Li5NCl2 in R-3m, under uniaxial strain of +1.5% in the [1-100] direction by optB88-vdW -> energy relative to the unstrained cell 0.715 meV/atom, uniaxial stress, positive in tension 1.079 GPa
Ge9Si in I-4m2 by PBEsol (remark: without LO-TO splitting) -> top optical phonon 378 cm⁻¹
Ge2HfSnO6 in P4/m by PBEsol -> volume 12.5 Å³ per atom
AlInCu2S4 in I-4, under biaxial strain of -2% in the (001) plane by PBE+D3(BJ) -> energy relative to the unstrained cell 3.838 meV/atom, mean in-plane stress, positive in tension -1.579 GPa